{"formula": "Ba2 Ir1 Ni1 O6", "sg": "#225", "case": "+3% biaxial strain in the (001) plane, other dimensions held", "xc": "r2SCAN", "remark": "doubtful: two programs disagree under PBEsol", "E_strain [meV per atom]": 21.13, "mean in-plane normal stress in the tension-positive convention [GPa]": 7.965}
{"formula": "CoGa2", "sg": "P4/mmm", "case": "-2% biaxial strain in the (110) plane", "xc": "MACE-MPA-0 (machine-learned potential)", "E_strain [meV per atom]": 8.300, "mean in-plane normal stress in the tension-positive convention [GPa]": -4.593}
{"formula": "Cs1 F6 Na1 Se1", "sg": "#149", "case": "+2% biaxial strain in the (0001) plane, other dimensions held", "xc": "PBEsol", "E_strain [meV per atom]": 2.455, "mean in-plane normal stress in the tension-positive convention [GPa]": 0.926}
{"formula": "O5 Ta2", "sg": "#59", "case": "-1% uniaxial strain along [001]", "xc": "PET-MAD-S 1.6 (machine-learned potential)", "E_strain [meV per atom]": 1.528, "uniaxial stress (tension positive) [GPa]": -4.579}
{"formula": "BaSeSO6", "sg": "R3", "case": "+0.8% biaxial strain in the (0001) plane", "xc": "r2SCAN+D3(BJ)", "E_strain [meV per atom]": 0.476, "mean in-plane normal stress in the tension-positive convention [GPa]": 0.298}
{"formula": "pyrite-type SnO2", "case": "+1% uniaxial strain along [111], other dimensions held", "xc": "r2SCAN", "E_strain [meV per atom]": 1.328, "uniaxial stress (tension positive) [GPa]": 3.810}
{"formula": "Te4As3PI4", "sg": "P3m1", "case": "+0.8% uniaxial strain along [1-100]", "xc": "rVV10", "E_strain [meV per atom]": 0.309, "uniaxial stress (tension positive) [GPa]": 0.392}
{"formula": "Ca4 Cd1 Se6 Sr1", "sg": "#12", "case": "-3.6% biaxial strain in the (010) plane, other dimensions held", "xc": "PET-OMat-S (machine-learned potential)", "E_strain [meV per atom]": 27.28, "mean in-plane normal stress in the tension-positive convention [GPa]": -4.896}
{"formula": "Hf3 Mg1 N4", "sg": "#221", "case": "+1.2% shear strain between [001] and [110]", "xc": "PET-OMAD-S (machine-learned potential)", "E_strain [meV per atom]": 0.789, "τ_shear [GPa]": 1.885}
{"formula": "lithium niobite (LiNbO2)", "case": "-1% uniaxial strain along [11-20]", "xc": "r2SCAN", "E_strain [meV per atom]": 1.253, "uniaxial stress (tension positive) [GPa]": -4.252}
{"formula": "Al1 B1 N2", "sg": "#26", "case": "-0.5% biaxial strain in the (001) plane", "xc": "PBEsol", "E_strain [meV per atom]": 0.758, "mean in-plane normal stress in the tension-positive convention [GPa]": -2.924}
{"formula": "Sn6Si3Ge", "sg": "R3m", "case": "+1% uniaxial strain along [11-20]", "xc": "GFN1-xTB (tight binding)", "E_strain [meV per atom]": 0.410, "uniaxial stress (tension positive) [GPa]": 0.483}
{"formula": "F2 I1 K1", "sg": "#194", "case": "+3% biaxial strain in the (10-10) plane, other dimensions held", "xc": "WC", "E_strain [meV per atom]": 6.235, "mean in-plane normal stress in the tension-positive convention [GPa]": 1.170}
{"formula": "O3 Sr1 Zn2", "sg": "#71", "case": "-1.5% biaxial strain in the (001) plane", "xc": "rigid-ion Morse (force field)", "E_strain [meV per atom]": 3.597, "mean in-plane normal stress in the tension-positive convention [GPa]": -3.255}
{"formula": "CoN", "sg": "F-43m", "case": "-4.5% uniaxial strain along [110]", "xc": "PET-OMAD-S (machine-learned potential)", "E_strain [meV per atom]": 7.175, "uniaxial stress (tension positive) [GPa]": -6.269}
{"formula": "Cd1 Te1", "case": "-1% biaxial strain in the (111) plane", "xc": "WC", "E_strain [meV per atom]": 1.738, "mean in-plane normal stress in the tension-positive convention [GPa]": -0.751}
{"formula": "GaAl2P2As", "sg": "I-4m2", "case": "+4.5% biaxial strain in the (001) plane, other dimensions held", "xc": "mBEEF", "E_strain [meV per atom]": 48.61, "mean in-plane normal stress in the tension-positive convention [GPa]": 7.200}
{"formula": "S1 Se1 Zn2", "sg": "#160", "case": "+2% biaxial strain in the (0001) plane", "xc": "optB88-vdW", "E_strain [meV per atom]": 6.431, "mean in-plane normal stress in the tension-positive convention [GPa]": 2.421}
{"formula": "F2 Sr2 Te2 Zn1", "sg": "#115", "case": "+1.2% biaxial strain in the (100) plane", "xc": "r2SCAN", "E_strain [meV per atom]": 2.193, "mean in-plane normal stress in the tension-positive convention [GPa]": 1.200}
{"formula": "Au1 C2 Rb1", "sg": "#123", "case": "-3% uniaxial strain along [001]", "xc": "PBEsol", "E_strain [meV per atom]": 32.54, "uniaxial stress (tension positive) [GPa]": -14.28}
{"formula": "cubic antiperovskite Ca3GeO", "sg": "Pm-3m", "case": "-0.75% uniaxial strain along [001]", "xc": "r2SCAN", "E_strain [meV per atom]": 0.493, "uniaxial stress (tension positive) [GPa]": -1.023}
{"formula": "Ca2SnGeSe4", "sg": "P2/m", "case": "-2.25% biaxial strain in the (001) plane, other dimensions held", "xc": "MACE-MPA-0 (machine-learned potential)", "E_strain [meV per atom]": 10.23, "mean in-plane normal stress in the tension-positive convention [GPa]": -2.881}
{"formula": "Al1 N1", "case": "-2.4% biaxial strain in the (10-10) plane", "xc": "PET-OMat-S+D3(BJ) (machine-learned potential)", "E_strain [meV per atom]": 15.37, "mean in-plane normal stress in the tension-positive convention [GPa]": -9.953}
{"formula": "orthorhombic PtSi", "sg": "#62", "case": "-2% uniaxial strain along [001]", "xc": "MACE-MPA-0 (machine-learned potential)", "E_strain [meV per atom]": 3.293, "uniaxial stress (tension positive) [GPa]": -3.422}
{"formula": "Cd3Hg2Se5", "sg": "I-4m2", "case": "+2% uniaxial strain along [100], other dimensions held", "xc": "PBEsol", "E_strain [meV per atom]": 2.667, "uniaxial stress (tension positive) [GPa]": 1.496}
{"formula": "Be1 Te1", "sg": "#216", "case": "-1.2% biaxial strain in the (110) plane", "xc": "r2SCAN+D3(BJ)", "E_strain [meV per atom]": 3.310, "mean in-plane normal stress in the tension-positive convention [GPa]": -1.774}
{"formula": "B1 Se1", "sg": "#166", "case": "-2% biaxial strain in the (0001) plane", "xc": "LDA", "E_strain [meV per atom]": 12.38, "mean in-plane normal stress in the tension-positive convention [GPa]": -6.405}
{"formula": "Fe2Si", "sg": "P-3m1", "case": "+0.5% biaxial strain in the (0001) plane", "xc": "HISS", "remark": "doubtful", "E_strain [meV per atom]": 0.709, "mean in-plane normal stress in the tension-positive convention [GPa]": 1.916}
{"formula": "BN", "sg": "F-43m", "case": "+1.2% uniaxial strain along [001]", "xc": "r2SCAN", "E_strain [meV per atom]": 2.008, "uniaxial stress (tension positive) [GPa]": 9.146}
{"formula": "CuAu-type CuInS2", "case": "+1% biaxial strain in the (001) plane", "xc": "PBEsol", "E_strain [meV per atom]": 0.975, "mean in-plane normal stress in the tension-positive convention [GPa]": 0.761}
{"formula": "Mg4 Se3 Te1", "sg": "#8", "case": "+0.5% uniaxial strain along [010]", "xc": "PBEsol", "E_strain [meV per atom]": 0.075, "uniaxial stress (tension positive) [GPa]": 0.187}
{"formula": "Ba3 O4 Sr1", "sg": "#221", "case": "+4.5% shear strain between [110] and [001]", "xc": "LDA", "E_strain [meV per atom]": 4.745, "τ_shear [GPa]": 1.747}